Computed values

| formula | symmetry | system | measured | functional | remark | result |
|---|---|---|---|---|---|---|
| Ba1 O3 Zr1 | P4/mmm | under +1.5% of biaxial strain in the (001) plane | - | DFT-PBE | - | unit cell dimension a 4.300 angstrom; c-axis length 4.203 angstrom |
| In1 N4 Y3 | Pm-3m | - | - | DFT (r2SCAN) | - | unit cell dimension a 4.851 angstrom; theoretical density 6.367 g cm⁻³; mean nearest-neighbor separation 2.425 angstrom; average distance between N and its 6 nearest neighbours 2.425 angstrom |
| Mg1 O4 Zn3 | Cm | - | - | DFT-PBE | - | unit cell dimension a 21.79 angstrom; unit cell dimension b 3.291 angstrom; c-axis length 5.676 angstrom |
| Nb1 P1 | I4<sub>1</sub>md | - | a = 3.325, c = 11.38 Å (Nb1 P1 type, room-temperature phase) | DFT-PBE | - | unit cell dimension a 3.344 angstrom; c-axis length 11.46 angstrom |
| anatase TiO<sub>2</sub> | I4<sub>1</sub>/amd | vanadium atom occupying a titanium lattice site, under +0.75% of biaxial strain in the (001) plane, 25% V | - | DFT-PBEsol | - | unit cell dimension a 3.801 angstrom; c-axis length 9.381 angstrom; mean distance between the dopant and its 6 nearest neighbours 1.928 angstrom; relative change in volume per atom -1.046 % |
| Ba2 Fe1 Nb1 O6 | P4/mmm | chlorine atom occupying an oxygen lattice site (next to 1 Fe and 1 Nb), 4.17% Cl | - | DFT (r2SCAN) | not the ground state | unit cell dimension a 4.019 angstrom; c-axis length 8.720 angstrom; mean distance between the dopant and its 2 nearest neighbours 2.438 angstrom; relative change in volume per atom 4.788 % |
| C4 Nb1 Ta1 V1 Zr1 | R3m | - | - | DFT-PBEsol | - | unit cell dimension a 3.135 angstrom; c-axis length 30.51 angstrom; theoretical density 8.901 g cm⁻³; mean nearest-neighbor separation 2.191 angstrom; average distance between Zr and its 6 nearest neighbours 2.286 angstrom |
| Hf1 O6 Sr2 Ti1 | I4/m | niobium atom occupying a hafnium lattice site, 1 in 4 | - | DFT-PBEsol | - | unit cell dimension a 5.591 angstrom; c-axis length 8.031 angstrom; mean distance between the dopant and its 6 nearest neighbours 1.998 angstrom; relative change in volume per atom -0.521 % |
| Pb1 S1 Sn1 Te1 | P4/mmm | - | - | DFT (LDA) | - | unit cell dimension a 4.286 angstrom; c-axis length 6.115 angstrom; theoretical density 7.179 g cm⁻³; mean nearest-neighbor separation 3.030 angstrom; average distance between Te and its 6 nearest neighbours 3.039 angstrom |
| Mn2 P1 | P-62m | tellurium atom occupying a phosphorus lattice site (site 1 of 2), 1 in 9 | - | DFT-PBE | - | unit cell dimension a 6.164 angstrom; c-axis length 3.291 angstrom; mean distance between the dopant and its 9 nearest neighbours 2.596 angstrom; relative change in volume per atom 4.093 % |
| L12 Au3Ag | Pm-3m | - | - | DFT (r2SCAN) | - | unit cell dimension a 4.117 angstrom |
| Bi1 In2 Ni6 Sb1 | Pmm2 | manganese atom occupying a nickel lattice site (next to 1 Bi, 2 In, 6 Ni and 2 Sb), 8.33% Mn | - | DFT-PBEsol | - | unit cell dimension a 4.201 angstrom; unit cell dimension b 5.132 angstrom; c-axis length 7.324 angstrom; mean distance between the dopant and its 11 nearest neighbours 2.618 angstrom; relative change in volume per atom 1.367 % |
| Mg7 O8 Zn1 | Cmmm | - | - | DFT (LDA) | - | unit cell dimension a 5.898 angstrom; unit cell dimension b 11.79 angstrom; c-axis length 4.169 angstrom |
| Ge6 Sb2 Si10 W9 | Cm | close pair | - | DFT-PBE | - | unit cell dimension a 8.822 angstrom; unit cell dimension b 9.957 angstrom; c-axis length 9.962 angstrom; closest separation of the Sb atom pair 2.889 angstrom |
| Nb1 O6 Pb2 Sc1 | Amm2 | - | - | DFT (LDA) | - | unit cell dimension a 7.971 angstrom; unit cell dimension b 5.730 angstrom; c-axis length 5.812 angstrom |
| B1 N1 | - | oxygen atom occupying a nitrogen lattice site in a sheet, 1 in 16 | - | DFT-PBE | - | unit cell dimension a 2.514 angstrom; thickness t measured between outermost atomic centres 0.000 angstrom; mean distance between the dopant and its 3 nearest neighbours 1.498 angstrom; areal strain based on area per atom 0.121 % |